Calculations on ZrSnGeSiO8 in Pm with MS1 (remark: doubtful: it includes the strain energy of another functional's geometry) yield an enthalpy of mixing ΔH_mix from the P2/m end members Sn2GeSiO8 and Zr2GeSiO8 of -0.353 meV atom⁻¹.